Calculated properties

Calculations on a neutral Rh$_{La}$ center in MgLaRh$_{4}$ (F$\bar{4}$3m) (24-atom cell) with HSEsol yield a N(E) within ~0.4 eV of E$_{F}$ of 0.572 states/eV per atom. With DFT (PBEsol), we obtain for Nb5VCr2 (C2) a N(E) within ~0.4 eV of E$_{F}$ of 1.125 states/eV per atom, a Hill shear modulus of 34.88 GPa, a Young's modulus (Voigt–Reuss–Hill average) of 98.82 GPa, an ω$_{max}$(Γ) of the simulation cell of 267.0 1/cm, a mixing enthalpy with respect to Immm V$_{3}$Cr and Immm Nb$_{3}$Cr of 23.21 meV atom⁻¹ and a Poisson's ratio (Voigt–Reuss–Hill average) of 0.416.